Computed values

SnSiO4 [P-3m1]
functional: MACE-MPA-0 (machine-learned potential)
lowest ω_opt(Γ) (< 0 if imaginary): -233.4 cm^-1

WMoO₅ [I4mm]
functional: DFT-PBEsol
mass density: 4.845 g/cm^3
nearest-neighbor distance averaged over all atoms: 1.869 Å
unit-cell parameter a: 5.223 Å
c: 9.039 Å
average distance from the W site to its 5 nearest neighbors: 1.879 Å

Rb₂PdC₂ [P-3m1]
functional: DFT-r2SCAN
remark: doubtful
hole eff. mass (directional harmonic avg.): 0.686 m_0

GeSi₃O₈ [P2/m], -2.4% axial strain in the [100] direction
functional: GW (G0W0 from PBE)
calculated minimum direct band gap: 6.722 eV

RuCo [P3m1]
functional: MACE-MPA-0 (machine-learned potential)
average volume per atom: 13 Å^3/atom

PdNi [P-6m2], (10-10) in-plane biaxial strain of +1.5%
functional: SCAN
remark: doubtful: the cells may be in different spin or electronic states, so their differences needn't come from the stated change
magnetic moment per atom: 0.6 μ_B/atom

CsCl-type BeCo
functional: DFT-PBEsol
remark: doubtful
magnetic moment per atom: 0.1 μ_B/atom

ZrTi3Si8 [C222]
functional: DFT-PBE
mean density of states in a window of roughly ±0.4 eV centred on E_F: 0.351 states/eV per atom